{"compound": "Ir", "space_group": "Fm-3m, No. 225", "system": "W randomly substituted for Ir, 5.8 for every 100 atomic sites of the perfect crystal", "method": "r2SCAN on PBEsol geometries", "rough share of the projected density of states at the Fermi level (on Ir) [%]": 96, "rough share of the projected density of states at the Fermi level (on W) [%]": 4}
{"compound": "Cu", "space_group": "Fm-3m", "system": "randomly placed Ti atoms on Cu sites, 5.8 per 100 lattice sites", "method": "r2SCAN on PBEsol geometries", "rough share of the projected density of states at the Fermi level (on Cu) [%]": 73, "rough share of the projected density of states at the Fermi level (on Ti) [%]": 27}